[PBEsol] LaThN₂I [P2₁/m] (remark: without LO-TO splitting): highest-frequency Γ mode without LO–TO splitting = 597 cm-1
[PET-MAD-S 1.6 (machine-learned potential)] Au₂ZnSnSe₃S [Cm] (remark: without LO-TO splitting): highest-frequency Γ mode without LO–TO splitting = 336 cm-1
[PBEsol] Ni2In-type CaH2 [P63/mmc], started as P63/mmc (remark: without LO-TO splitting): highest-frequency Γ mode without LO–TO splitting = 1152 cm-1
[HSE06] Ca₃MoO₆ [R-3] (remark: without LO-TO splitting): highest-frequency Γ mode without LO–TO splitting = 801 cm-1
[MACE-MPA-0 (machine-learned potential)] BaMnO₂ [Cmcm] (remark: doubtful: it relaxed to a cell whose proportions differ from the given one's by over 8%; without LO-TO splitting): highest-frequency Γ mode without LO–TO splitting = 466 cm-1
[HSEsol] Ba2IrO3 [Immm] (remark: without LO-TO splitting): highest-frequency Γ mode without LO–TO splitting = 746 cm-1
[PBEsol] Na₂RbRhCl₆ [R3] (remark: without LO-TO splitting): highest-frequency Γ mode without LO–TO splitting = 319 cm-1
[PET-MAD-S 1.6 (machine-learned potential)] Ag₃AuSe₂ [R32], +2% uniaxial strain along [11-20], other dimensions held (remark: without LO-TO splitting): highest-frequency Γ mode without LO–TO splitting = 200 cm-1